Q: What does HSE06+D3(BJ) give for an O dangling bond (backed by two Hf) with F in place of the O near the interface of amorphous HfO2 on monolayer WS2 (a-HfO<sub>2</sub> side of interface 2, d = 1.5 Å) (remark: one site in one model; shallow levels aren't counted)?
A: The stable charge across the gap of monolayer WS2 is 0.00 e.